compound; symmetry; theory; formation enthalpy [eV/atom]
BaLaSi2Zn2; P-3m1, no. 164; HSE06; -0.56
AcBiRb2S4; P2/m, no. 10; PBEsol; -1.36
Nb2Ta2Zr; C2/m, no. 12; LDA; 0.05
InRu3Si2; P4/mmm, no. 123; PET-MAD-S 1.6 (machine-learned potential); -0.48
CHf2N3Ta2; P3m1, no. 156; HSE06; -1.28
Ga3Hg3S3SeTe2; P31m, no. 157; rVV10; -0.27
Al2BIr2La; P4/mmm, no. 123; vdW-DF; -0.72
Mg2NSnY; P4/mmm, no. 123; PBEsol; -0.86